First-principles data

The (112̄0) face of Ca₂NCl (P6₃/mmc) (5.4 Å thin film) was studied in PBEsol, where its IP equals 2.96 eV. A neutral He interstitial in LaAg2O4 (I41/a) (28-atom cell, from the pure elements) was studied in MS0 (remark: doubtful: it includes the strain energy of another functional's geometry), where its E_form equals 2.07 eV.